First-principles data

formula  symmetry  measured  theory  remark  result
Sn2Sb2Se5  #62  -  HSE06  -  calculated direct band gap 1.09 eV; D_calc 5.64 g cm⁻³; energy relative to competing phases 21 meV/atom
delafossite GaCuO2  #166  -  strained cells' levels (r²SCAN, without spin-orbit coupling)  -  deformation potential constant E_1 for electrons 7.6 eV
Nb2BaNaO6 (102) surface  #123  -  r2SCAN  -  surface energy per unit area 1.15 J m⁻²
Al15Rh7Ti8  #44  -  r2SCAN  -  modulus of rigidity 94 GPa; Young modulus 236 GPa
monoclinic ZrO2  -  size of the birefringence 0.07 (baddeleyite, single crystal, at 589 nm), refractive index 2.19 (baddeleyite, at 589 nm, single value)  r²SCAN, of the electrons alone, at long wavelengths  -  optical birefringence 0.094; refraction index 2.203
SnZnAg2Te4  #82  -  HSE06  -  aa component of the lattice thermal conductivity tensor at 300 K (phonon Boltzmann equation, DFT-HSE06) 1.94 W/(m K); bb component of the lattice thermal conductivity tensor at 300 K (BTE with HSE06 force constants) 1.94 W/(m K); lattice part of the thermal conductivity parallel to c at 300 K (Boltzmann transport theory, HSE06 hybrid DFT) 1.78 W/(m K); Λ at κ_cum/κ_L = 0.5 (HSE06 phonon BTE, 300 K) 118.6 nm; Tr(κ_L)/3 of the isotope-pure crystal at 300 K from the phonon Boltzmann equation with HSE06 1.89 W/(m K); HSE06-BTE ratio of four-phonon to total scattering for heat-conducting modes at T = 300 K 23.4 %
PrZnSbO  P4/nmm  -  r2SCAN  -  r2SCAN-calculated ε_inf 10.31
FeMnLiO4  #74  -  r2SCAN  -  maximum atomic magnetic moment μ_max 3.89 μB; net magnetization 0.33 T; FM stabilisation energy against the most favourable competing order -56 meV per magnetic atom
BiTlSe2  #166  -  r²SCAN+rVV10  -  modulus of rigidity 23 GPa; Young modulus 58 GPa
cryolite-type TiNa3F6  -  -  r²SCAN+U  -  bulk elastic modulus 50 GPa
AlCoFe  #156  -  r2SCAN  -  D_calc 6.75 g cm⁻³; energy relative to competing phases 81 meV/atom; E_coh per atom 4.62 eV/atom; total DOS at the Fermi energy 0.58 per eV per atom
Ce3Rb2O6  #12  -  r2SCAN  the magnetic order is undecided  maximum atomic magnetic moment μ_max 0.64 μB; net magnetization 0.10 T; magnitude of the spin polarization at the Fermi level 100 %; FM stabilisation energy against the most favourable competing order 0.0 meV per magnetic atom